Formula  Symmetry  Theory  Remark  Result
L12 Pt3Sn  No. 221  PBEsol+SOC  -  mean density of states in a window of roughly ±0.2 eV centred on EF 0.342 states/eV per atom; mean Fermi velocity ⟨vF⟩ 2.460 10⁵ m/s
MnNiPdSe6  P312  MGGAC  not the ground state  mean density of states in a window of roughly ±0.2 eV centred on EF 0.264 states/eV per atom; spin polarization near the Fermi level 52.13 %; maximum local spin moment 3.396 μB